DFT results

diamond-cubic Ge [Fd-3m], Pt on Ge's site, at the measured lattice, charge +1, spin 1/2, about C3v symmetry, nucleus: Pt with 4 Ge at 2.41 Å, part of the defect and with the most spin / PBEsol on HSE06 geometries (remark: transition-metal guests' couplings missed their lab check; sensitive to the k-mesh; much of the isotropic part may be the PAW potential's error; rough, as it's sensitive to the k-mesh; the orbital term is left out, and may be large) / isotropic ¹⁹⁵Pt hyperfine coupling constant A_iso -59.1 MHz